Simulation summary

At the HSE06 level, Sc2Se2Te(100) surface in Immm (film thickness 7.8 Å) shows an ionization potential of 5.3 eV.

At the LDA level, the (11-20) surface of CdInAsS in R3m (8.5 Å film) shows an ionization potential of 5.6 eV.